Simulation summary

| Formula | Space group | System | experiment | Theory | Remark | Result |
|---|---|---|---|---|---|---|
| Cr2SiOSe4 | P3m1 | - | - | r2SCAN+rVV10 | - | density ρ 4.55 g cm⁻³; signed distance to the hull of all other phases (positive above) 51 meV/atom; cohesion energy 4.38 eV/atom; Fermi-level density of states 0.02 per eV per atom |
| BeNiHfS4 | I4/mcm | - | - | r2SCAN+rVV10 | - | atomic volume 16 A^3/atom |
| MnAl12 | Im-3 | - | - | r2SCAN+DMFT at 600 K with a fixed double counting | - | proportion of states on the magnetic ions at the poorer edge of the DMFT band gap, defined as 0 if the gap is absent or set by a broad band 0.00 % |
| CrRuO4 | I41md | - | - | LAK | - | density ρ 5.70 g cm⁻³; Fermi-level density of states 0.06 per eV per atom |
| IrO(NO3)2 | P41 | - | - | r2SCAN+rVV10 | - | atomic volume 13 A^3/atom |
| MnAl3Ge | Imm2 | - | - | DFT-r2SCAN | - | atomic volume 16 A^3/atom |
| W3Se6S4 | C2 | - | - | r2SCAN+rVV10 | - | magnetic moment per atom 0.0 μ_B/atom |
| (213)-oriented Mn5B3 surface | I4/mcm | - | - | DFT-r2SCAN | - | specific surface energy 2.5 J/m² |
| CdTh5Se4 | R-3m | - | - | r2SCAN+rVV10 | - | formation energy -1.3 eV/atom |
| MoSe | C2/m | - | Mo6Se6 (phase not stated): formation enthalpy = -478.4 kJ/mol, or -0.4132 eV/atom (298 K, fluorine combustion calorimetry) | r2SCAN+rVV10 | - | formation energy -0.5 eV/atom |
| Al3MoO6 | R-3 | - | - | r2SCAN+U | - | formation energy -2.9 eV/atom |
| Ag3BiCl7 | Cm | - | - | rev-vdW-DF2 | the magnetic order is undecided | max. atomic moment 0.21 Bohr magnetons; saturation magnetisation μ_0M_s 0.04 T; energy by which FM order is favored over the best competing order 1 meV per magnetic atom |
| Mn7C | P4/mmm | - | - | DFT-r2SCAN | - | atomic volume 13 A^3/atom |
| (10-11)-oriented HgNiO3 surface | R-3c | - | - | DFT-r2SCAN | perhaps lowered by a distortion | specific surface energy 0.8 J/m² |
| Cs2Au2CdBi2 | Ibam | - | - | DFT-HSE06 | - | calculated minimum direct band gap 1.51 eV; calculated Eg^SOC 1.35 eV |
| MgNb3Fe2Co2Al16 | P4/mmm | - | - | DFT-r2SCAN | - | atomic volume 15 A^3/atom |
| NbVO5 | Cc | - | - | DFT-HSE06 | - | calculated band gap 3.5 eV |
| Mn2ZnC | P63/mmc | double counting: fixed, bands: pbesol, kelvin: 600 | - | PBEsol+DMFT at 600 K with a fixed double counting | - | proportion of states on the magnetic ions at the poorer edge of the DMFT band gap, defined as 0 if the gap is absent or set by a broad band 0.00 % |
| hematite (ferric oxide) | - | - | formation enthalpy = -824.2 kJ/mol | r2SCAN+U+rVV10 | - | formation energy -1.7 eV/atom |
| Cu4AlP2 | Amm2 | - | - | r2SCAN+rVV10 | - | formation energy -0.1 eV/atom |
| PdTaBO6 | P42/m | - | - | DFT-r2SCAN | - | calculated minimum direct band gap 1.16 eV |
| aluminum selenide | Cc | - | density = 3.91 g/cm³ (monoclinic); Al2Se3 (phase not stated): cohesive energy = 3.93 eV per atom (heats of formation) | DFT-r2SCAN | - | density ρ 3.81 g cm⁻³; signed distance to the hull of all other phases (positive above) -44 meV/atom; cohesion energy 3.96 eV/atom |
| Cu3FeGaRh3O9 | P3m1 | - | - | r2SCAN+U+rVV10 | - | formation energy -1.2 eV/atom |
| InTiIrO5 | Pmc21 | - | - | r2SCAN+U | - | magnetic moment per atom 0.0 μ_B/atom |